Computed values

## In2PAs (P-4m2), +1.2% biaxial strain in the (001) plane
DFT-PBEsol results
E_strained − E_unstrained: 1.795 meV per atom
average in-plane stress (tensile positive): 0.884 GPa